Task: estimate the hybrid DFT (HSE06) result for substitutional gallium on the lead site in CaPb4S5 (I4/m) (site fraction 1/12).
Answer: calculated widest gap near the Fermi level 0.881 eV and calculated gap between filled and empty levels 0.000 eV

Task: estimate the hybrid DFT (HSE06) result for the (010) CuLaSe3Sr surface (P21/m) (film 8.2 angstroms in thickness).
Answer: mean distance to the nearest neighbour 2.666 Å, distance between the film's outermost nuclei 7.503 Å and shortest distance between two atoms 2.349 Å

Task: estimate the PET-OMat-S (machine-learned potential) result for CaGa6Ni3Pd (Amm2).
Answer: volume 16 Å³/atom

Task: estimate the PET-OMat-S (machine-learned potential) result for the (010) CdPb2SSe2 surface (Imm2) (film 8.9 angstroms in thickness).
Answer: surface energy 0.2 J/m2

Q: What does hybrid DFT (HSE06) give for the (100) Co5Ga2Mn surface (I4/mmm) (film 6.0 angstroms in thickness)?
A: The net moment is 1.6 μB/atom.

Task: estimate the hybrid DFT (HSE06) result for the (001) surface of Sc2GaSn3 (I41/amd) (15.1 Å film).
Answer: density of states within about 0.2 eV of the Fermi level 0.415 states/eV per atom

Task: estimate the SG4 result for a sheet of W2MoS4Te2 (Cm) (1 layer) (remark: doubtful).
Answer: mean electron mass 0.63 m_e

Task: estimate the SevenNet-l3i5 (machine-learned potential) result for the (11-20) CSV2 surface (R-3m) (film 4.6 angstroms in thickness).
Answer: surface energy 1.8 J/m2

Q: What does DFT (r2SCAN) give for the (100) Co2CsS2 surface (I4/mmm) (film 5.6 angstroms in thickness) (remark: doubtful: it includes the strain energy of another functional's geometry)?
A: The surface energy is 0.7 J/m2.

Task: estimate the hybrid DFT (HSE06) result for a (100) film of NiAu2In (about 8 Å thick ({110} on the underlying tetragonal axes), with Ag for the outermost In) (remark: doubtful).
Answer: work function 4.6 eV

Task: estimate the hybrid DFT (HSE06) result for SrPb2B3P3O15 (C2).
Answer: volume 12 Å³/atom

Task: estimate the HISS result for the (101) surface of La2Zr2O5Te2 (I4/mmm) (12.2 Å film).
Answer: calculated band gap 1.7 eV